HSE06 hybrid DFT gives Ga on Zr's site next to Ge on Zr's site in monoclinic ZrO2 (P21/c) (charge 0, spin 1/2, about C1 symmetry, nucleus: Zr with 7 O at 2.02 to 2.37 Å, 2.37 Å from the atom with the most spin) (remark: a lower, rearranged state exists; the sign means little, as η is near 1) a quadrupole coupling eQVzz/h of ⁹¹Zr of -49.7 MHz and a field-gradient asymmetry η of 0.93.